Simulation summary

Compound	Case	Functional	Remark	Result
HfCl4 adsorbed on bare rutile SnO2(110)	coverage 0.78 per nm², intact	r2SCAN+rVV10	partly dissociated, with a bond stretched by over 18%; at best metastable, as a reacted form is lower in r2SCAN+rVV10	substrate deformation energy E_def,sub 1.96 eV; distortion energy of the adsorbate, E_dist,ads 4.00 eV; interaction energy of the deformed adsorbate and surface -9.23 eV; nonlocal dispersion contribution to the adsorption energy -0.65 eV; ΔZPVE upon adsorption 0.03 eV; highest-frequency harmonic mode of the adsorbate 366 cm-1
SnH4 adsorbed on the hydroxylated α-Al2O3 (0001) surface (15.3 bridging OH nm⁻²)	molecular adsorption, coverage 0.73 nm⁻²	r2SCAN+rVV10	-	substrate deformation energy E_def,sub 0.01 eV; distortion energy of the adsorbate, E_dist,ads 0.02 eV; interaction energy of the deformed adsorbate and surface -0.42 eV; nonlocal dispersion contribution to the adsorption energy -0.19 eV; ΔZPVE upon adsorption 0.04 eV; highest-frequency harmonic mode of the adsorbate 1949 cm-1
SiMe3Cl adsorbed on bare wurtzite ZnO(10-10)	molecular adsorption, coverage 0.75 nm⁻²	r2SCAN+rVV10	at best metastable, as a reacted form is lower in r2SCAN+rVV10	substrate deformation energy E_def,sub 0.11 eV; distortion energy of the adsorbate, E_dist,ads 0.07 eV; interaction energy of the deformed adsorbate and surface -1.14 eV; nonlocal dispersion contribution to the adsorption energy -0.37 eV
WCl5 on α-cristobalite SiO2(101) with 2.4 trimethylsiloxy and 2.4 OH groups per nm²	molecular adsorption, coverage 0.61 nm⁻²	r2SCAN+rVV10	distant slab atoms move, so it may depend on the cell's size; one of several forms of this termination	substrate deformation energy E_def,sub 0.67 eV; distortion energy of the adsorbate, E_dist,ads 0.44 eV; interaction energy of the deformed adsorbate and surface -2.00 eV; nonlocal dispersion contribution to the adsorption energy -0.78 eV; ΔZPVE upon adsorption 0.03 eV; highest-frequency harmonic mode of the adsorbate 399 cm-1
MeNH2 adsorbed on bare Ir(111)	molecular adsorption, coverage 0.98 nm⁻²	r2SCAN+rVV10	-	substrate deformation energy E_def,sub 0.07 eV; distortion energy of the adsorbate, E_dist,ads 0.03 eV; interaction energy of the deformed adsorbate and surface -1.76 eV; nonlocal dispersion contribution to the adsorption energy -0.31 eV
SiHMe3 adsorbed on Si(100)-(2×1), with one H on each dimer atom	molecular adsorption, coverage 0.85 nm⁻²	r2SCAN+rVV10	-	substrate deformation energy E_def,sub 0.00 eV; distortion energy of the adsorbate, E_dist,ads 0.00 eV; interaction energy of the deformed adsorbate and surface -0.30 eV; nonlocal dispersion contribution to the adsorption energy -0.23 eV
MeSH adsorbed on TiN(111), with a full layer of NH in the places of the next N	coverage 1.08 per nm², intact	r2SCAN+rVV10	an idealized termination	substrate deformation energy E_def,sub 0.03 eV; distortion energy of the adsorbate, E_dist,ads 0.00 eV; interaction energy of the deformed adsorbate and surface -0.37 eV; nonlocal dispersion contribution to the adsorption energy -0.21 eV; ΔZPVE upon adsorption 0.03 eV; highest-frequency harmonic mode of the adsorbate 3133 cm-1
OH on monoclinic HfO2(001) after fluorination to 7.6 bridging F per square nanometre	molecular adsorption, coverage 0.95 nm⁻²	r2SCAN+rVV10	one of several forms of this termination; the surface is metastable, as it has a lower form	substrate deformation energy E_def,sub 0.37 eV; distortion energy of the adsorbate, E_dist,ads 0.01 eV; interaction energy of the deformed adsorbate and surface -1.77 eV; nonlocal dispersion contribution to the adsorption energy -0.12 eV; ΔZPVE upon adsorption 0.12 eV; highest-frequency harmonic mode of the adsorbate 3776 cm-1
SiCl4 adsorbed on hydroxylated monoclinic ZrO2(-111), with 4.5 bridging OH per nm²	coverage 0.75 per nm², intact	r2SCAN+rVV10	partly dissociated, with a bond stretched by over 18%; a bond of the surface opens	substrate deformation energy E_def,sub 2.48 eV; distortion energy of the adsorbate, E_dist,ads 4.28 eV; interaction energy of the deformed adsorbate and surface -9.03 eV; nonlocal dispersion contribution to the adsorption energy -0.56 eV; ΔZPVE upon adsorption 0.03 eV; highest-frequency harmonic mode of the adsorbate 704 cm-1
CH2F2 adsorbed on hydroxylated anatase TiO2(001), with 4.7 terminal OH per nm²	coverage 0.78 per nm², intact	r2SCAN+rVV10	the real surface's reconstruction is left out	substrate deformation energy E_def,sub 0.02 eV; distortion energy of the adsorbate, E_dist,ads 0.01 eV; interaction energy of the deformed adsorbate and surface -0.41 eV; nonlocal dispersion contribution to the adsorption energy -0.15 eV; ΔZPVE upon adsorption 0.02 eV; highest-frequency harmonic mode of the adsorbate 3141 cm-1
SiCl4 adsorbed on Co(0001) bearing a monolayer H overlayer in fcc hollows	molecular adsorption, coverage 1.19 nm⁻²	r2SCAN+rVV10	-	substrate deformation energy E_def,sub 0.00 eV; distortion energy of the adsorbate, E_dist,ads 0.00 eV; interaction energy of the deformed adsorbate and surface -0.42 eV; nonlocal dispersion contribution to the adsorption energy -0.34 eV; ΔZPVE upon adsorption 0.01 eV; highest-frequency harmonic mode of the adsorbate 618 cm-1
CF3COOH on the 0.25 ML hcp-O (2×2) precovered Ru(0001) surface	molecular adsorption, coverage 0.99 nm⁻²	r2SCAN+rVV10	-	substrate deformation energy E_def,sub 0.07 eV; distortion energy of the adsorbate, E_dist,ads 0.21 eV; interaction energy of the deformed adsorbate and surface -1.59 eV; nonlocal dispersion contribution to the adsorption energy -0.34 eV